## gas-phase abstraction Nb((CH3)3CN)(N(CH3)2)3 + H → Nb((CH3)3CN)(CH3NCH2)(N(CH3)2)2 + H2
ωB97X-D3(BJ) results
C-H distance (reacting bond in the first reactant): 1.11 Å
C-H Mayer bond order (reacting bond in the first reactant): 0.95
Hirshfeld charge on the Nb in the first reactant: 0.78 e
Hirshfeld charge on the C at the reaction site in the first reactant: -0.07 e

## wurtzite AlN (P63mc), W on Al's site, charge +3, no free-carrier scattering, 1e20 defects/cm³, averaged over directions
PBEsol (partly with r2SCAN force constants) + T-matrix and Boltzmann transport results
remark: the same calculation in r2SCAN missed its lab check on dopants that give free carriers
lattice thermal conductivity at 300 K (with only the defect's mass change): 112 W/(m K)

## dissociative electron attachment to gas-phase CFBr2 yielding CFBr⁻ + Br
PBE0-D3(BJ)//ωB97X-D3(BJ) results
remark: not checked against measurements
thermochemical threshold energy at 0 K: 0.77 eV

## gas-phase reaction BH3(CO) → BH3 + CO
a collision-limit estimate on ωB97M(2)//PBE0-D3(BJ) results
remark: not checked against measurements
log10 of an upper bound on the high-pressure rate constant in s⁻¹ (200 °C): 5.7
log10 of an upper bound on the high-pressure rate constant in s⁻¹ (300 °C): 7.7
log10 of an upper bound on the high-pressure rate constant in s⁻¹ (400 °C): 9.0

## gas-phase dissociation Ge(vinyl)2⁻ → Ge(vinyl) + C2H3⁻
ωB97M-V//ωB97X-D3(BJ) results
remark: not checked against measurements
dissociation energy at 0 K: 3.44 eV

## atomic H on Mo(110)
r2SCAN+rVV10//rev-vdW-DF2 results
remark: the same calculation in rev-vdW-DF2 missed its lab check
formation energy (against H2(g)): -0.81 eV

## rutile-phase TiO2 containing 2 Ga in place of Ti and 1 vacant O site per 8 formula units, lowest arrangement found, (110) film clamped to the lattice of IrO2, space group P1, the ideal rutile cell's axes a ≤ b
DFT (LDA) results
remark: not checked against measurements; for one orientation of the dopants; the cell is polar, so this may be a frozen ferroelectric's response; undoped rutile TiO2 comes out much too soft; includes local shifts around the defects
ionic polarization from formal charges: 18.5 μC/cm²

## substrate-free HfO2 film with a thickness of 4 cation layers, cut parallel to the (001) plane of the polar Pca21 crystal, polar axis c, in-plane lattice relaxed, with areas as cut, bare, faces named by its polarization as cut
r2SCAN+rVV10 results
remark: not checked against measurements; the film left that phase as it relaxed, and what it became depends on the search; the k-mesh can miss a band edge
ionisation energy (polarization's positive face): 8.45 eV
ionisation energy (polarization's negative face): 8.45 eV
electron affinity (polarization's positive face): 3.50 eV
electron affinity (polarization's negative face): 3.50 eV
computed band gap (counting any surface states): 4.9 eV

## pair of neutral F and Br atoms in vacuum, lowest electronic state found, spin-unrestricted
scalar-relativistic r2SCAN results
net number of unpaired spins (1.1 Å apart): 0.00
net number of unpaired spins (1.2 Å apart): 0.00
net number of unpaired spins (1.3 Å apart): 0.00
net number of unpaired spins (1.4 Å apart): 0.00
net number of unpaired spins (1.5 Å apart): 0.00
net number of unpaired spins (1.6 Å apart): 0.00

## amorphous InGaZnO4 with a low mass density of 5.53 g cm⁻³, O atom (neighbours Ga at 1.82 Å (which has 4 O), Ga at 1.89 Å (3 O), In at 2.06 Å (5 O); 3.01 Å from the defect) at an O vacancy (charge 0; the missing O was bonded to 2 In, 1 Ga and 1 Zn; nearest metals Ga at 1.4 Å, Zn at 1.6 Å, In at 2.5 Å, In at 2.9 Å and Ga at 3.1 Å)
LAK with a full core hole on r2SCAN geometries results
remark: such values missed their lab check; a learned potential made the glass
shift of the onset of the O K-edge absorption (relative to the same atom without the defect): -0.65 eV
shift of the centroid of the O K-edge absorption (relative to the same atom without the defect): 0.01 eV

## amorphous In-Ga-Zn oxide (In:Ga:Zn = 4:2:3), Zn atom (bonded to 3 O and 1 H; to 4 O without the defect; 1.75 Å from the defect) at interstitial H (charge -1; as H on metal; nearest metals Zn at 1.7 Å, Zn at 1.8 Å, In at 2.4 Å, In at 3.2 Å and Ga at 3.2 Å)
LAK on r2SCAN geometries results
remark: such values missed their lab check; a learned potential made the glass; usually not the lowest form at this charge; includes a lasting rearrangement of the glass
quadrupole coupling C_Q of ⁶⁷Zn: 17.7 MHz

## (2×2)-O_hcp/Ru(0001) at θ_O = 0.25, C atom (in C7H9; bonded to H and 2 C, and to Ru of the surface; C-C 1.43 to 1.45 Å, C-surface Ru 2.23 Å; one of 3 alike) of the adsorbed product of the step Ru(EtCp)2 → Ru(EtCp)* + EtCp*, coverage 0.99 per nm²
RPBE ΔSCF on r2SCAN+rVV10 geometries results
remark: not checked against measurements; the product may have lower forms
core-level C 1s binding-energy shift (relative to C bonded to H, 2 C and Ru in gaseous Ru(EtCp)2, 1.43, 1.43 and 2.18 Å from its heavy neighbours, after adding the adsorbate-free surface's work function): -0.56 eV

## gaseous BMe2(OiPr), name: isopropoxydimethylborane
ωB97X-D3(BJ) results
zero-point energy: 4.837 eV

## CF2 on fluorinated α-Al2O3(0001) with 15.3 bridging F/nm², coverage 0.73 per nm², intact
RPBE-D3//r2SCAN+rVV10 results
remark: not checked against measurements
adsorption energy (negative if bound): -0.10 eV

## α-cristobalite SiO2(101) with 4.9 F per nm², reaction Si* + F* + SiI4(g) → SiI* + SiFI3(g) at a top Si atom (originally bonded to 3 O and 1 F), 1.63 nm² cell
RPBE//r2SCAN+rVV10 results
remark: not checked against measurements
reaction energy of the ligand's uptake: 0.28 eV

## the reactant complex of the gas-phase reaction HfCpCl3 + SiF(OSiH3)3 → HfCpCl2F + SiCl(OSiH3)3, singlet; second reactant: a molecular model of a fluoride; surface modeled: silica
ωB97M-V//ωB97X-D3(BJ) results
remark: not checked against measurements
enthalpy at 298 K relative to the separated reactants: -33.4 kJ/mol